Simulation summary

Task: estimate the MS2 result for MoNi₂Rh (space group P3m1) (remark: doubtful: it includes the strain energy of another functional's geometry).
Answer: formation enthalpy 0.1 eV atom⁻¹

Q: What does DFT (PBEsol) give for C₂Co₃Fe₃Pb₂ (space group Pmmm)?
A: The formation enthalpy is 0.2 eV atom⁻¹.

Q: What does WC give for VHfCN (space group R3m) (remark: doubtful: it includes the strain energy of another functional's geometry)?
A: The formation enthalpy is -1.1 eV atom⁻¹.

Task: estimate the DFT (PBE) result for Al₃Cu₃Ni₂ (space group P4mm) (remark: doubtful: it includes the strain energy of another functional's geometry).
Answer: formation enthalpy -0.2 eV atom⁻¹